HSE06 run on BaAgF6 (space group R-3m, rhombohedral) finished: min. optical phonon freq. at Γ (imag. as negative) = -1483 cm⁻¹
evGW@r²SCAN run on LiLa2NbO6 (space group R3, rhombohedral) finished: calculated energy band gap = 6.33 eV
PET-OMat-S (machine-learned potential) run on Sn4S2SeTe (space group C2/m, monoclinic) finished: atomic volume = 27.5 A^3/atom
rev-vdW-DF2 run on NbSe2H (space group R3m, rhombohedral) finished: elastic stiffness coefficient c13 = 12.24 GPa, elastic stiffness coefficient c33 = 43.12 GPa, elastic stiffness coefficient c44 = 12.93 GPa, Poisson's ratio νH in the Hill approximation = 0.238
HSE06 run on CaLaIrCu (space group Amm2, orthorhombic) finished: min. optical phonon freq. at Γ (imag. as negative) = 78.91 cm⁻¹
PET-OMAD-S (machine-learned potential) run on PdCuSc2 (space group Fm-3m, cubic) (remark: without LO-TO splitting) finished: ω_max(Γ) = 245 cm⁻¹
optB88-vdW run on Mg4Rh3Ni (space group R-3m) finished: atomic volume = 14.7 A^3/atom
PBEsol run on AlMoSiN (space group P6_3mc, hexagonal) finished: elastic stiffness coefficient c33 = 377.6 GPa, elastic stiffness coefficient c44 = 56.17 GPa, Poisson's ratio νH in the Hill approximation = 0.312, aggregate compressional wave velocity VP = 7.239 km/s, S-wave velocity of the polycrystalline material = 3.782 km/s, elastic Debye temperature θD = 551.9 K
PBEsol run on InAu2AsS4 (space group P1, triclinic), at 2 GPa (remark: doubtful) finished: average high-frequency dielectric constant = 13.29, mean long-wavelength refractive index = 3.645
PBEsol run on Ca2Ge3O8 (space group C2/m, monoclinic) finished: isotropic shear modulus μ (Hill approximation) = 61.68 GPa, VRH Young's modulus = 161.5 GPa, Poisson's ratio νH in the Hill approximation = 0.309, aggregate compressional wave velocity VP = 6.913 km/s, S-wave velocity of the polycrystalline material = 3.633 km/s
PBEsol run on SnSi2Ge3N8 (space group Pm, monoclinic) finished: electron band mass = 0.31 m_0
HSE06 run on SnGe4 (space group Imma), +2.4% biaxial strain in the (100) plane, other dimensions held finished: calculated energy band gap = 0.00 eV
r2SCAN run on KTl2InBr4 (space group P2/m), -2.4% biaxial strain in the (100) plane finished: longest Br–X distance (X = first-shell neighbor) = 3.346 Å, out-of-plane strain normal to (100) = 3.391 %
AM05 run on HfPt2Cu (space group I4/mmm) finished: calculated energy band gap = 0.00 eV
r²SCAN+rVV10 run on Y2Zn4AlGa3 (space group C222, orthorhombic) finished: atomic volume = 17.7 A^3/atom
r2SCAN run on MoNi3 (space group I4/mmm, tetragonal), on the lattice of MoPt3 (remark: without LO-TO splitting) finished: ω_max(Γ) = 133 cm⁻¹
r2SCAN run on Hf2N2S (space group P-3m1, trigonal) finished: cell length a = 3.569 Å, unit-cell parameter c = 6.400 Å, theoretical density = 9.809 g/cm^3, mean distance to the closest neighbouring atom = 2.246 Å, shortest S nearest-neighbour distance = 2.803 Å, longest S–X distance (X = first-shell neighbor) = 3.119 Å
LDA run on Ag2AuTlTiTe4 (space group P-42m) (remark: doubtful: it includes the strain energy of another functional's geometry) finished: heat of formation = -0.17 eV/atom
r2SCAN run on YCuOS (space group P4/nmm, tetragonal), at 5 GPa (remark: without LO-TO splitting) finished: ω_max(Γ) = 574 cm⁻¹
HSE06+D3 run on BBr3 (space group P6_3/m, hexagonal), at 4 GPa finished: calculated energy band gap = 4.47 eV
LDA run on Sn2Zn2S2TeSe (space group Pm, monoclinic) finished: electron band mass = 0.18 m_0
r2SCAN run on NiPt (space group Pm-3m, cubic) finished: theoretical density = 16.31 g/cm^3, mean distance to the closest neighbouring atom = 2.560 Å, cell length a = 2.956 Å, mean Pt-site bond distance (CN = 8) = 2.560 Å
LDA run on Ta3Ir5 (space group Amm2, orthorhombic), at 12 GPa finished: electronic density of states near the Fermi level (within about 0.2 eV) = 0.545 states/eV per atom
SevenNet-l3i5+D3(BJ) (machine-learned potential) run on LaSeO3Cl (space group P2_1/m, monoclinic) finished: atomic volume = 23.3 A^3/atom
optB88-vdW run on Tl3PS3 (space group R3m, rhombohedral) finished: calculated lowest direct bandgap = 1.156 eV
AM05 run on Zr3Ta6B2C (space group C2/m, monoclinic) (remark: doubtful: it includes the strain energy of another functional's geometry) finished: ΔE_mix vs. Cmmm ZrTa2C and Cmmm ZrTa2B = -5.096 meV atom⁻¹
PBEsol+D3 run on CsKIn2Cl6 (space group R3, rhombohedral) finished: electron band mass = 0.42 m_0
HSE06 run on Sr2FeO2F2 (space group I4/mmm), -2.4% uniaxial strain along [110] (remark: without LO-TO splitting) finished: ω_max(Γ) = 527 cm⁻¹
LDA run on Mg2AsN3 (space group Cmc21) (remark: doubtful: it includes the strain energy of another functional's geometry) finished: heat of formation = -0.85 eV/atom
PBEsol run on Ba3PtO4 (space group I4/mmm), -1% biaxial strain in the (001) plane finished: min. optical phonon freq. at Γ (imag. as negative) = -30.74 cm⁻¹, average high-frequency dielectric constant = 5.709, mean long-wavelength refractive index = 2.389, optical birefringence (extraordinary minus ordinary) = -0.241
PBEsol run on GeSi8C (space group R3m), at 16 GPa finished: min. optical phonon freq. at Γ (imag. as negative) = 42.32 cm⁻¹
mBEEF run on CsSbCl6 (space group R-3, rhombohedral), +1.2% biaxial strain in the (0001) plane finished: calculated lowest direct bandgap = 2.514 eV